First-principles data

At the r²SCAN level, a vacancy–C defect pair (V_Si–C_Si) in 4H-SiC in #186 (on the hexagonal site of Si and the quasi-cubic site of Si, net spin 0 μB at charge 0 and 1 μB at charge -1, in a metastable form at charge -1) (remark: the spin is unsure; may be a broken-symmetry spin state; such values missed their lab check) shows an emission width at 0 K (electron capture at charge 0) of 0.33 eV and an emission width at 0 K (hole capture at charge -1) of 0.34 eV. According to r²SCAN, a N–Al defect pair (N_O–Al_La) in A-La2O3 (charge +4, at a 4-fold site of O, C1 symmetry, local vibrational mode: the 4th highest of 6) (remark: its lab check passed, but had no case like this) has a harmonic wavenumber of 705 cm-1. According to B3LYP-D4/C-PCM, the fourth transition state in the aqueous cleavage of the Si-O bond of SiF-O at a corner of the cube Si8O12, whose other corners bear H (a cluster model of SiO2) by HF2⁻ (3 further explicit waters, etchant at 1 mol/L, associative path; at this point: Si-O breaks) has a Si-O distance (bond to the leaving group) of 2.826 Å and a magnitude of the imaginary frequency of 35 cm-1. At the HSE06 on r2SCAN geometries level, an O atom (bonded to 1 In and 2 Ga at 1.88 to 2.17 Å) in amorphous In-Ga-Zn oxide (In:Ga:Zn = 2:1:3) (defect-free, quenched sample 6) (remark: such values missed their lab check; a learned potential made the glass) shows a quadrupole coupling C_Q of ¹⁷O of 5.02 MHz. According to r2SCAN molecular dynamics, the recoil ejection of S from the surface of (110) surface of molybdenum, initially bare, with 1.2 sulfur atoms added per square nanometer (kick along the outward normal to the S atom, which has 4 S-Mo bonds to the surface and is outermost, 0.84 nm² cell at 0 K, one trajectory after a recoil of 6.759 eV) has a magnetic moment within the S's atomic spheres (at 8.59 fs) of 0.00 μB, a magnetic moment within the S's atomic spheres (at 18.82 fs) of 0.00 μB, a magnetic moment within the S's atomic spheres (at 32.4 fs) of 0.52 μB, a magnetic moment within the S's atomic spheres (at 47.91 fs) of 0.76 μB, a magnetic moment within the S's atomic spheres (at 72.15 fs) of 0.91 μB and a magnetic moment within the S's atomic spheres (at 101.88 fs) of 0.97 μB. According to HSE, Y on Al's site next to a vacancy of N in wurtzite AlN in P63mc (in its lowest form at each charge) (remark: not checked against measurements) has a change in formation energy at a hydrostatic volume change of -1.5% (charge 0) of 190 meV, a change in formation energy at a hydrostatic volume change of +1.5% (charge 0) of -193 meV, a change in formation energy at -2% biaxial strain in the (001) plane (charge 0) of 328 meV, a change in formation energy at +2% biaxial strain in the (001) plane (charge 0) of -390 meV, a change in formation energy at -1% strain under uniaxial stress along [100] in the most favourable orientation (charge 0) of 11 meV and a change in formation energy at +1% strain under uniaxial stress along [100] in the most favourable orientation (charge 0) of -91 meV. According to transition-state theory with Eckart tunneling on PW6B95-D3(BJ)//ωB97X-D3(BJ), the gas-phase reaction CoCp2 + Si(OCH3)(OSiH3)3 → Co(CH3O)Cp + Si(OSiH3)3(cyclo[CHCHCHCHCH]) (second reactant: a molecular model of a methoxy group; surface modeled: silica) (remark: not checked against measurements; another of the model's groups binds in the highest saddle, which may lie too low; needs a change of spin, so may be far slower; another path, which needs no crossing of spins, may set the rate) has a log10 of the rate constant in cm³ molecule⁻¹ s⁻¹ (100 °C, quartet path, high-pressure limit) of -34.3, a log10 of the rate constant in cm³ molecule⁻¹ s⁻¹ (200 °C, quartet path, high-pressure limit) of -30.3, a log10 of the rate constant in cm³ molecule⁻¹ s⁻¹ (300 °C, quartet path, high-pressure limit) of -27.8 and a log10 of the rate constant in cm³ molecule⁻¹ s⁻¹ (400 °C, quartet path, high-pressure limit) of -26.0. At the r²SCAN level, Ca migration by the vacancy mechanism in Ta2N in P-31m (on Ta's site, paired with a vacancy of Ta) (remark: this method missed its lab check) shows an activation energy of diffusion at a fixed vacancy concentration of 3.67 eV. At the r²SCAN level, interstitial Ag in amorphous LaAlO3 (charge +1, mean over cells' lowest sites) (remark: this method missed its lab check; a learned potential made the glass) shows a distance from Ag to its nearest atom of 2.24 Å. At the DD-RSH-CAM level, Ir on Al's site in ScAl7N8 in Cm (an ordered alloy, on the 2a site with 4 N neighbours at a mean 1.91 Å) (remark: spin-orbit coupling matters here, and is left out; less sure for a partly filled d or f shell; a charge may not be stable) shows a transition level above valence band (-3/-4) of 5.79 eV and a transition level below conduction band (-3/-4) of 0.22 eV. At the harmonic transition-state theory on optB88-vdW//rev-vdW-DF2 level, Si3H8(ads) → SiH3SiH2(ads) + SiH3(ads) on Si-terminated TiSi2(111) (C54 phase) precovered with 5.9×10¹⁴ I atoms/cm² (1.36 nm² cell) (remark: the same calculation in rev-vdW-DF2 missed its lab check on clean surfaces' barriers; it may split as it lands; the layer has a lower arrangement that the search missed; the layer rearranges into a higher form than its reference, and a lower one may exist) shows a log10 of the forward rate constant in s⁻¹ (200 °C) of -5.6, a log10 of the forward rate constant in s⁻¹ (300 °C) of -2.8 and a log10 of the forward rate constant in s⁻¹ (400 °C) of -0.9. According to LC-ωPBE-D3(BJ)/SMD//B3LYP-D4, Ga-As bond oxidation in an aqueous medium with Br2 as the oxidizing agent (GaAs represented by a GaCl2(H2O)-AsH2 cluster) (3 further explicit waters, etchant at 1 mol/L, multistep oxidation) (remark: this method missed its lab check; in ωB97M-V/SMD it lies below a neighboring minimum, so is no barrier from that side; includes the metal's uptake of water; the metal may hold too few waters) has a Gibbs energy of the second transition state relative to the separated reactants (Ga-As breaks, 25 °C) of -165.2 kJ/mol. According to PBEsol ΔSCF on r2SCAN+rVV10 geometries, a Si atom (bonded to 2 N and 2 C) of intact adsorbed SiMe2(NMe2)2 on clean Cu2O(111) (coverage 0.81 per nm²) (remark: its lab check passed, but had no case like this; another termination may be more stable; the surface is metastable, as it has a lower form) has a core-level Si 2p3/2 binding energy (from the vacuum level of the adsorbate-free surface, calibrated to one measured line) of 106.56 eV. At the rev-vdW-DF2 level, EtCpH adsorbed on Ni/Si-terminated NiSi(111) precovered with 1.9 (EtCp) per nm² (1.54 nm² cell, EtCpH: 1-ethylcyclopentadiene) shows a shortest bond from adsorbate C to surface Si of 1.90 Å, a shortest bond from adsorbate C to surface Ni of 2.10 Å and a longest C-C bond length within the adsorbate of 1.54 Å. According to PBE0-D3(BJ) on r2SCAN+rVV10 geometries, the reaction W-O + H2O → W-OH + H-O of one molecule with one W-O bond in glassy WO3 (at one 1.94 Å bond picked as typical, with the attacked W bonded to 6 O, and the leaving O to 2 W at an angle of 121° to the bond) (remark: not checked against measurements; a learned potential made the glass; other bonds change too; its cells are open ones, with large voids; the search is unsure in glasses with a metal) has an energy of the molecule beside the bond before it reacts (relative to the free gas and the empty glass) of -0.91 eV. According to r2SCAN on r2SCAN+rVV10 geometries, Mo-site-doped 2H-MoS2 (P63/mmc) with an atomic ratio Sn/(Mo + Sn) of 4.17% (7.7×10²⁰ cm⁻³) (bulk layered crystal, periodic array of neutral dopants, at the undoped r2SCAN+rVV10 lattice, site symmetry mm2, no spin-orbit coupling) (remark: not checked against measurements; another form is close in energy, and other methods may prefer it; its carriers are neither clearly free nor bound) has a theoretical gap between the doped cell's filled and empty bands (at the sampled k-points) of 0.101 eV.